[r2SCAN] orthorhombic ordered Hf0.5Zr0.5GaSn2 in Cmme, periodic 2/2 multilayer: average distance from Hf to its 12 nearest neighbors = 3.121 Å
[r2SCAN] orthorhombic MgHfZrIn intermetallic in Pmma, periodic 1/1 multilayer: average distance from Hf to its 12 nearest neighbors = 3.119 Å